{"compound": "NbFeF6", "space_group": "Fm-3m", "system": "at a pressure of 3 GPa", "method": "GGA-PBEsol", "magnetization M [μB/atom]": 0.4}
{"compound": "In3Pu", "space_group": "Pm-3m", "method": "PBEsol+SOC", "magnetization M [μB/atom]": 0.0}